Simulation summary

formula; space group; system; method; C-S bond distance at the defect site [Å]
monoclinic HfO2; P21/c; C on O's site next to S on O's site, charge +1, at a 3-fold site of O, C1 symmetry; RPBE at r2SCAN's lattice; 1.731